DFT results

[PBE0-D3(BJ) on r2SCAN+rVV10 geometries] amorphous SiOCN with 11 at.% H (Si40O40N18C10H14 model), one NH3 molecule (remark: not checked against measurements; the glass is a bond-switching model): binding energy at the deepest site in the host (free gas as zero, negative if bound, median across 5 cells) = -0.73 eV
[PBEsol ΔSCF on r2SCAN+rVV10 geometries] Ir(111), with a quarter layer of O in fcc hollows (2×2), surface O atom (bonded to 3 Ir, and to Si of the adsorbate; 0.2 Å above the adsorbate-free surface's top heavy atom) beside reacted SiMe3Cl (split into C3H9Si (on O) and Cl (on Ir)), coverage 0.98 per nm² (remark: its lab check passed, but had no case like this; other products may be lower): EB(O 1s) (EF = 0, calibrated to one experimental line) = 530.85 eV
[ωB97M-V/SMD//B3LYP-D4] third transition state in the aqueous cleavage of the Si-O bond of SiF3-OPO(OH)2 (a cluster model of phosphosilicate glass) by HF with H3O⁺, 3 further explicit waters, etchant at 1 mol/L, its parts already together, associative path; at this point: Si-O breaks: Si-O WBO (bond to leaving group) = 0.04, intrinsic atomic orbital (IAO) charge on the Si center = 2.07 e, IAO charge on the leaving O = -0.98 e
[RPBE//rev-vdW-DF2] SiBr3Cl adsorbed on Si-terminated ZrSi2(021) (axes c < a < b) (remark: the same calculation in rev-vdW-DF2 missed its lab check): adsorption energy (negative values indicate binding) = 0.35 eV, formation energy relative to HCl(g), SiH4(g), HBr(g) and H2(g) = -2.30 eV
[DFT-HSE06] tetragonal (P42/nmc) HfO2 with Zr on 75% of the cation sites, with the dopants filling adjacent cation planes in turn, normal to the polar phase's c axis, stress-free, Zr24Hf8O64 cell: calculated band-gap energy (counting any defect levels) = 5.85 eV
[ωB97M-V//ωB97X-D3(BJ)] gas-phase reaction ZnCl(OCH2CF3)⁻ → ZnCl⁻ + OCH2CF3 (remark: not checked against measurements): 0 K dissociation energy = 2.66 eV
[transition-state theory on ωB97M-V//r2SCAN+rVV10] non-crystalline Al2O3 with 7.2 surface OH groups per square nanometer, Mo(CO)6 adsorbed on a full inhibitor layer of 1,3-dimethylimidazol-2-ylidene (bound by IMe → IMe*; 0.9 per nm²), slab cell with a surface area of 1.11 nm² (remark: not checked against measurements; one patch of a glass that a learned potential made; the slab has a lower form; with estimated vibrations): Arrhenius activation energy Ea,des for desorption of the intact molecule, T = 250 °C = 0.78 eV, log10(k_des/s⁻¹) for molecular desorption at 150 °C = 7.1, log10(k_des/s⁻¹) for molecular desorption at 250 °C = 8.9, log10(k_des/s⁻¹) for molecular desorption at 350 °C = 10.1
[rev-vdW-DF2//r2SCAN+rVV10] bare Ru(0001), reaction [C2H3O2]* + Ru(EtCp)2 → EtCp* + [C2H3O2]Ru(EtCp)* (Ru(EtCp)2 = bis(ethylcyclopentadienyl)ruthenium) at a full inhibitor layer of acetic acid (bound by AcOH → C2H3O2* + ½ H2; 7.6 per nm²), 1.57 nm² cell (remark: not checked against measurements; from a constrained structure, not a true saddle; its electronic state is in doubt): TS energy relative to separated reactants = 8.03 eV, energy barrier with respect to the adsorbed state = 8.45 eV
[ωB97M-V//ωB97X-D3(BJ)] electron-impact ion-pair formation from gas-phase CF3COF giving CF3CO⁺ and F⁻, parent molecule: trifluoroacetyl fluoride (remark: not checked against measurements): thermochemical threshold Eth(0 K) = 10.31 eV
[harmonic transition-state theory on optB88-vdW//rev-vdW-DF2] reaction Ru(acac)2(CO)* → Ru(acac)2* + CO* on Ru/Si-terminated CsCl-type RuSi(110), acac: acetylacetonate (remark: the same calculation in rev-vdW-DF2 missed its lab check on barriers): lg(k_fwd/s⁻¹) at 200 °C = 2.7, lg(k_fwd/s⁻¹) at 300 °C = 4.6, lg(k_fwd/s⁻¹) at 400 °C = 6.0, log10 of the backward rate constant in site⁻¹ s⁻¹ at 300 °C and unit coverages = 2.7
[a collision-limit estimate on PBE0-D3(BJ)] gas-phase reaction Sr(iPrCp)2 → Sr(iPrCp) + iPrCp (remark: not checked against measurements): log10 of the upper limit to the high-pressure-limit rate constant (s⁻¹) at 200 °C = -18.9, log10 of the upper limit to the high-pressure-limit rate constant (s⁻¹) at 300 °C = -11.9, log10 of the upper limit to the high-pressure-limit rate constant (s⁻¹) at 400 °C = -7.0
[rev-vdW-DF2//r2SCAN+rVV10] amorphous HfO2 film surface carrying 6.7 fluorine atoms per nm², reaction Hf(hfac)* + 3 F* → Hf vacancy + HfF3(hfac)(g) at a top Hf atom (originally bonded to 5 F and 1 O), A = 1.19 nm² per surface cell (remark: not checked against measurements; a state may be metastable; one patch of a glass that a learned potential made; the surface is metastable, as it has a lower form): desorption energy of the etching product = 3.60 eV
[RPBE ΔSCF on r2SCAN+rVV10 geometries] clean CoSi2(111) surface with Si–Co–Si trilayer termination, surface Co atom (bonded to 7 Si, and to Al of the adsorbate; 0.6 Å below the adsorbate-free surface's top heavy atom) beside reacted AlMe2Cl (split into CH3AlCl (on Co and Si) and CH3 (on Si)), coverage 0.91 × 10¹⁴ cm⁻² (remark: its lab check passed, but had no case like this; its calibration, in a metal, may not carry over; other products may be lower): EB(Co 2p3/2) (EF = 0, calibrated to one experimental line) = 778.57 eV
[rev-vdW-DF2] bare Cu(100), ordered monolayer of the thiol C18H38S (R-SH → RS* + ½ H2, R = octadecyl), 5.26 molecules per nm², 2 per cell (remark: not checked against measurements; without the metal adatoms that real thiolates bind): SAM formation energy per molecule vs the unfunctionalized surface and gas-phase precursor (negative if exothermic) = -2.88 eV, reaction energy per unit area relative to the uncoated surface and gas-phase molecules (negative = favorable) = -15.1 eV/nm²
[ωB97M-V//ωB97X-D3(BJ)] gas-phase oxidative addition Rh(C2H4)Cp + CH3OH → RhH(C2H4)(CH3O)Cp (remark: this method missed its lab check on activation energies): 298 K activation enthalpy for the singlet channel measured from the separated-reactant asymptote = 24.4 kJ mol⁻¹
[DFT-PBEsol] Ta2N in P-3m1, randomly placed Al atoms on Ta sites, 9% of Ta sites, equivalent to 6.1 per 100 total lattice sites: typical nearest-neighbour Al–Al separation = 3.37 Å, typical separation of Al from its nearest N neighbour = 2.14 Å, typical separation of Al from its nearest Ta neighbour = 2.83 Å, typical nearest-neighbour N–N separation = 3.01 Å, typical separation of N from its nearest Ta neighbour = 2.14 Å, typical nearest-neighbour Ta–Ta separation = 2.93 Å